DFT results

TASK predicts that interstitial H near the interface of monoclinic HfO2(001) on amorphous SiO2 (1.6 Å into the amorphous SiO2 from interface 1, bonded to 1 O at charge +1, bonded to 1 Si at charge -1) (remark: one site in one model; shallow levels aren't counted; includes a wider rearrangement of the stack) has a thermodynamically stable charge state at E_F = E_VBM of monoclinic HfO2 of 1 e and a stable charge state at E_F = E_CBM of monoclinic HfO2 of -1 e.